First-principles data

crystal  case  theory  remark  result
an O vacancy with added 2 H near the interface of amorphous HfO2 on amorphous SiO2  1.5 Å into the amorphous SiO2 from interface 1  HISS  one site in one model; includes a wider rearrangement of the stack; not checked against measurements  total binding energy with respect to 2 isolated H atoms (positive = stable), with the charge state held at 0 5.73 eV; binding energy of 2 H relative to free atoms (positive = bound), with the Fermi level at the conduction band minimum of amorphous HfO2 4.98 eV
V_S carrying 2 extra H atoms near the amorphous SiO2/single-layer MoS2 interface  distance to interface 1 = 1.5 Å, in 1L-MoS2  r2SCAN+rVV10  one site in one model; a nearby site is lower; a lower state of another sort isn't counted; includes a wider rearrangement of the stack; not checked against measurements  total binding energy with respect to 2 isolated H atoms (positive = stable), with the charge state held at -2 4.71 eV